With ωB97M-V/SMD//B3LYP-D4 with 12 explicit outer waters, we obtain for aqueous [AuBr(H2O)] (linear, singlet) a sum of IAO charges on the outer-shell water molecules of 0.16 e.
With ωB97M-V/SMD//B3LYP-D4 with 12 explicit outer waters, we obtain for aqueous [Co(C2H3O2)3(H2O)3]⁻ (octahedral, quartet, ligand bound by 3 carboxyl O; ligand, in any protonation state: acetate) a sum of IAO charges on the outer-shell water molecules of -0.35 e.
With ωB97M-V/SMD//B3LYP-D4 with 12 explicit outer waters, we obtain for the Sn(C6H4O7)(H2O)²⁻ ion in water solution (seesaw, singlet, ligand bound by 1 alcohol O and 2 carboxyl O; ligand, in any protonation state: citrate) a sum of IAO charges on the outer-shell water molecules of -0.63 e.
With ωB97M-V/SMD//B3LYP-D4 with 12 explicit outer waters, we obtain for [Ce(C6H12NO4)(H2O)4]²⁺ in aqueous solution (dodecahedral, doublet, ligand bound by 2 alcohol OH, 1 amine N and 1 carboxyl O, protonated at coordinated alcohol O ×2; ligand, in any protonation state: bicinate) a sum of IAO charges on the outer-shell water molecules of 0.44 e.
Calculations on [Pb(C3H4N2)2(H2O)2]²⁺ in aqueous solution (seesaw, singlet, ligand bound by 2 ring N, protonated at ring N ×2; ligand, in any protonation state: imidazole) with ωB97M-V/SMD//B3LYP-D4 with 12 explicit outer waters yield a sum of IAO charges on the outer-shell water molecules of 0.34 e.
With ωB97M-V/SMD//B3LYP-D4 with 12 explicit outer waters, we obtain for the aqueous [Fe(NO3)(OH)(H2O)4] complex (octahedral, quintet, ligand bound by 1 O; ligand, in any protonation state: nitrate) a sum of IAO charges on the outer-shell water molecules of 0.04 e.
With ωB97M-V/SMD//B3LYP-D4 with 12 explicit outer waters, we obtain for [Al(C6H15NO3)(H2O)5]3+ (solvent: water) (octahedral, singlet, ligand bound by 1 alcohol O, protonated at alcohol O ×2 and amine N; ligand, in any protonation state: triethanolamine) a sum of IAO charges on the outer-shell water molecules of 0.64 e.
Calculations on aqueous [Pd(C10H12N2O8)]²⁻ (square planar, singlet, ligand bound by 2 amine N and 2 carboxyl O; ligand, in any protonation state: ethylenediaminetetraacetate) with ωB97M-V/SMD//B3LYP-D4 with 12 explicit outer waters yield a sum of IAO charges on the outer-shell water molecules of -0.62 e.
With ωB97M-V/SMD//B3LYP-D4 with 12 explicit outer waters, we obtain for [VO(NH3)(OH)(H2O)3]+ in aqueous media (octahedral, one unpaired electron) a sum of IAO charges on the outer-shell water molecules of 0.30 e.
With ωB97M-V/SMD//B3LYP-D4 with 12 explicit outer waters, we obtain for the aqueous [Zn(NO3)3(H2O)3]⁻ ion (octahedral, singlet, ligand bound by 3 O; ligand, in any protonation state: nitrate) a sum of IAO charges on the outer-shell water molecules of -0.10 e.
Calculations on aqueous [Ge(C6H4O2)(H2O)] (trigonal pyramidal, singlet, ligand bound by 2 phenolic O; ligand, in any protonation state: catecholate) with ωB97M-V/SMD//B3LYP-D4 with 12 explicit outer waters yield a sum of IAO charges on the outer-shell water molecules of 0.03 e.
Calculations on aqueous [Ru(C6H4O2)3]³⁻ (octahedral, doublet, ligand bound by 6 phenolic O; ligand, in any protonation state: catecholate) with ωB97M-V/SMD//B3LYP-D4 with 12 explicit outer waters yield a sum of IAO charges on the outer-shell water molecules of -0.83 e.
With ωB97M-V/SMD//B3LYP-D4 with 12 explicit outer waters, we obtain for [Ru(C6H18N4)(H2O)2]3+ (solvent: water) (octahedral, doublet, ligand bound by 4 amine N; ligand, in any protonation state: triethylenetetramine) a sum of IAO charges on the outer-shell water molecules of 0.53 e.
With ωB97M-V/SMD//B3LYP-D4 with 12 explicit outer waters, we obtain for aqueous [Zn(C6H12NO4)(H2O)2]⁺ (octahedral, singlet, ligand bound by 2 alcohol OH, 1 amine N and 1 carboxyl O, protonated at coordinated alcohol O ×2; ligand, in any protonation state: bicinate) a sum of IAO charges on the outer-shell water molecules of 0.19 e.
Calculations on [Co(C6H6O7)(H2O)3]+ in aqueous media (octahedral, singlet, ligand bound by 1 alcohol OH and 2 carboxyl O, protonated at carboxyl O and coordinated alcohol O; ligand, in any protonation state: citrate) with ωB97M-V/SMD//B3LYP-D4 with 12 explicit outer waters (remark: a species may have a lower form) yield a sum of IAO charges on the outer-shell water molecules of 0.66 e.
Calculations on [Ag(C3H4N2)2]+ in aqueous media (linear, singlet, ligand bound by 2 ring N, protonated at ring N ×2; ligand, in any protonation state: pyrazole) with ωB97M-V/SMD//B3LYP-D4 with 12 explicit outer waters yield a sum of IAO charges on the outer-shell water molecules of 0.15 e.